{"compound": "beryllium-doped wurtzite Zn₀.₆₇Mg₀.₃₃O (8.33% of cation sites)", "system": "stress-free, single Zn₂₈Mg₁₆Be₄O₄₈ special quasirandom structure, collective polarization reversal through the hexagonal-BN-like intermediate", "method": "LDA", "remark": "the same calculation in r2SCAN+rVV10 missed its lab check; real films switch at far lower fields", "E_c (intrinsic, max. path slope, forward) [MV/cm]": 14.6, "intrinsic coercive field from max. dE/dP along the path, backward switching [MV/cm]": 15.0}
{"compound": "polar orthorhombic (Pca21) Hf₀.₅Zr₀.₅O₂ with Ga on 6.25% of the cation sites and compensating vacancies on 1.56% of the O sites", "system": "zero stress, single Hf₁₅Zr₁₅Ga₂O₆₃ SQS, homogeneous polarization switching via Pbcm, O ions crossing the cation planes", "method": "PBEsol", "remark": "the same calculation in r2SCAN+rVV10 missed its lab check; real films switch at far lower fields", "E_c (intrinsic, max. path slope, forward) [MV/cm]": 16.3, "intrinsic coercive field from max. dE/dP along the path, backward switching [MV/cm]": 14.9}